1. Cl⁺ fragment ion production via e⁻ + ZnCl(NH2) → Zn(NH2) + Cl⁺ + 2e⁻ in the gas phase: CCSD(T)//ωB97X-D3(BJ) (remark: not checked against measurements) thermodynamic threshold energy at 0 K 17.59 eV
2. the gas-phase dissociative ionization e⁻ + SiH2Me2 → SiH2Me⁺ + CH3 + 2 e⁻: PBE0-D3(BJ)//ωB97X-D3(BJ) (remark: not checked against measurements) thermodynamic threshold energy at 0 K 11.12 eV
3. the gas-phase dissociative electron attachment e⁻ + Si(OH)4 → Si(OH)3 + OH⁻: ωB97M-V//ωB97X-D3(BJ) (remark: not checked against measurements) thermodynamic threshold energy at 0 K 4.20 eV
4. the gas-phase dissociative electron attachment e⁻ + SiOF(OH) → SiOF⁻ + OH: ωB97M-V//ωB97X-D3(BJ) (remark: not checked against measurements) thermodynamic threshold energy at 0 K 2.32 eV
5. gas-phase DEA reaction ZrH2F + e⁻ → ZrH2 + F⁻: r²SCAN-D4//ωB97X-D3(BJ) (remark: not checked against measurements) thermodynamic threshold energy at 0 K 3.57 eV
6. gas-phase ion-pair formation e⁻ + IrCp(CO)(PMe3) → IrCp(CO)⁻ + PMe3⁺ + e⁻: PBE0-D3(BJ)//ωB97X-D3(BJ) (remark: not checked against measurements) thermodynamic threshold energy at 0 K 9.21 eV
7. the gas-phase dissociative electron attachment e⁻ + NHF → NF + H⁻: CCSD(T)//ωB97X-D3(BJ) (remark: not checked against measurements) thermodynamic threshold energy at 0 K 2.43 eV
8. the gas-phase dissociative ionization e⁻ + Si(NMe2)(OEt) → Si(NMe2)⁺ + OEt + 2 e⁻: B2GP-PLYP-D3(BJ)//ωB97X-D3(BJ) (remark: not checked against measurements; a structure keeps a stray imaginary mode) thermodynamic threshold energy at 0 K 10.91 eV
9. I⁺ fragment ion production via e⁻ + SbI3 → SbI2 + I⁺ + 2e⁻ in the gas phase: ωB97M-V//ωB97X-D3(BJ) (remark: not checked against measurements) thermodynamic threshold energy at 0 K 12.25 eV
10. NH3⁺ + Ti⁻ ion-pair channel in gas-phase electron–Ti(NH3) collisions: B2GP-PLYP-D3(BJ)//ωB97X-D3(BJ) (remark: not checked against measurements) thermodynamic threshold energy at 0 K 10.77 eV
11. CF3⁺ + P⁻ ion-pair channel in gas-phase electron–P(CF3) collisions: r²SCAN-D4//ωB97X-D3(BJ) (remark: not checked against measurements) thermodynamic threshold energy at 0 K 10.91 eV
12. F⁺ fragment ion production via e⁻ + HfF2Cl → HfFCl + F⁺ + 2e⁻ in the gas phase: ωB97M-V//ωB97X-D3(BJ) (remark: not checked against measurements) thermodynamic threshold energy at 0 K 24.11 eV